First-principles data

## bare, unpassivated (0001) surface of the α polymorph of Al<sub>2</sub>O<sub>3</sub>, surface Al atom (bonded to 3 O, and to Cl of the adsorbate; 0.2 Å above the adsorbate-free surface's top heavy atom; one of 2 alike) beside intact adsorbed SiH2Cl2, adsorbed at a surface density of 0.73 × 10¹⁴ per cm²
r2SCAN on r2SCAN+rVV10 geometries results
remark: at best metastable, as a reacted form is lower
Q<sub>Bader</sub> of Al (ground state): 2.45 e
final-state partial charge on Al from Bader analysis, including the charge of the core hole: 2.87 e

## extra Al atom in organosilicate glass (SiCOH) with one methyl group to three Si, charge state q = 0, arithmetic mean over cells
r2SCAN results
remark: the glass is a bond-switching model
Al Bader charge, transition-state configuration of migration: 1.43 e
total spin moment at the transition state (TS) of the hop: 1 μ_B
nearest-neighbour distance of Al at the migration saddle point: 1.86 Å
strain energy of the glass at the transition state of migration: 7.11 eV

## TiN(111), with a full layer of O in the places of the next N, and H on one O in three, Al atom (in C5H14AlO; bonded to O and 2 C, and to O of the surface) of reacted AlMe2(OiPr) (turned into C5H14AlO (with H from the slab, on O)), coverage 1.08 per nm²
r2SCAN on r2SCAN+rVV10 geometries results
remark: an idealized termination; other products may be lower
Q<sub>Bader</sub> of Al (ground state): 2.38 e

## Al_i in amorphous SiO<sub>2</sub>, net charge +2, mean of per-cell minimum-energy sites
r2SCAN results
remark: a learned potential made the glass; charge or spin leaves the guest in some cells
Q<sub>B</sub>(Al): 2.42 e
net magnetic moment (spin): 1 μ_B

## bare (110) face of NiAl, surface Al atom (bonded to 6 Ni and 4 Al, and to O of the adsorbate; 0.1 Å above the adsorbate-free surface's top heavy atom; one of 2 alike) beside intact adsorbed HCHO, adsorbed at a surface density of 1.08 × 10¹⁴ per cm²
r2SCAN on r2SCAN+rVV10 geometries results
Q<sub>Bader</sub> of Al (ground state): 1.78 e
final-state partial charge on Al from Bader analysis, including the charge of the core hole: 0.47 e

## one Al atom on suspended graphene with a hexa-vacancy comprising one hexagonal ring, at its landing site
r2SCAN+rVV10 results
Q<sub>B</sub>(Al): 1.97 e
μ_Al (Hirshfeld): 0.05 μ_B
net magnetic moment (spin): 1 μ_B
shortest aluminum–carbon distance: 1.87 Å

## AlN(0001), with three F for every four top Al atoms, surface Al atom (bonded to 3 N, and to Cl of the adsorbate; 1.8 Å below the adsorbate-free surface's top heavy atom) beside reacted SiCl4 (split into Cl3Si (on F) and Cl (on Al)), coverage 1.00 per nm²
r2SCAN on r2SCAN+rVV10 geometries results
remark: the slab has an unscreened polarization field; other products may be lower
Q<sub>Bader</sub> of Al (ground state): 2.40 e
final-state partial charge on Al from Bader analysis, including the charge of the core hole: 2.59 e

## bare (110) face of RuAl, surface Al atom (bonded to 6 Ru and 2 Al, and to Cl and Mo of the adsorbate; level with the adsorbate-free surface's top heavy atom) beside reacted MoCl5 (split into Cl4Mo (on Al and Ru) and Cl (on Al and Ru)), adsorbed at a surface density of 1.00 × 10¹⁴ per cm²
r2SCAN on r2SCAN+rVV10 geometries results
remark: other products may be lower
Q<sub>Bader</sub> of Al (ground state): 1.90 e
final-state partial charge on Al from Bader analysis, including the charge of the core hole: 0.53 e

## bare a-InGaZnO<sub>4</sub> surface, Al atom (in CH3Al; bonded to C, and to 2 O of the surface) of the adsorbed product of the step AlMe2* → AlMe* + Me* (earlier: AlMe3 monomer dissociates at its bond to Me), adsorbed at a surface density of 0.86 × 10¹⁴ per cm²
r2SCAN on r2SCAN+rVV10 geometries results
remark: one small patch, and a learned potential made the glass; the product may have lower forms
Q<sub>Bader</sub> of Al (ground state): 2.35 e
final-state partial charge on Al from Bader analysis, including the charge of the core hole: 2.59 e
extra electrons in the adsorbate's Bader volumes with the core hole relative to the ground state (overestimate of charge transfer): 0.39

## amorphous HfO<sub>2</sub> sandwiched between Ti<sub>3</sub>AlC(001) electrodes, Al atom (bonded to 8 Ti at 2.85 to 3.13 Å and 1 Hf at 3.30 Å; 1.7 Å from the defect's centre; in the electrode's outer plane) at an O vacancy (1.8 Å into the amorphous HfO2 from the electrode's outer plane) in a stack
r2SCAN results
remark: one small model of the interface; the stack's own moments are left out
topological (Bader) charge of Al in the ground state: -1.24 e

## adsorbate-free Al (111) facet, surface Al atom (bonded to 2 Al, and to C, N and Si of the adsorbate; 2.1 Å above the adsorbate-free surface's top heavy atom) beside the adsorbed product of the step SiMe3* → SiMe2* + Me* (earlier: SiMe3(NMe2) dissociates at its bond to NMe2), adsorbed at a surface density of 0.91 × 10¹⁴ per cm²
r2SCAN on r2SCAN+rVV10 geometries results
remark: the product may have lower forms
Q<sub>Bader</sub> of Al (ground state): 1.92 e
final-state partial charge on Al from Bader analysis, including the charge of the core hole: 0.66 e

## W2N in I41/amd, Al on W's site
r2SCAN results
net Bader charge of aluminum: 2.00 e
magnetic moment on the Al atom: 0.0 μ_B
defect relaxation volume: -1.1 Å³
closest Al-N contact: 2.02 Å

## hydroxylated α-cristobalite SiO<sub>2</sub>(101) (single silanols, 4.9 OH/nm²), Al atom (in C4H9AlO; bonded to O and C, and to 2 O of the surface) of the adsorbed product of the step O-AlMe(OiPr)* + H → O-Al(OiPr)(CH2)* + H2 (earlier: AlMe2(OiPr) monomer binds at O-H and loses Me as CH4), adsorbed at a surface density of 0.61 × 10¹⁴ per cm²
r2SCAN on r2SCAN+rVV10 geometries results
remark: the product may have lower forms
Q<sub>Bader</sub> of Al (ground state): 2.43 e
final-state partial charge on Al from Bader analysis, including the charge of the core hole: 2.79 e
extra electrons in the adsorbate's Bader volumes with the core hole relative to the ground state (overestimate of charge transfer): 0.24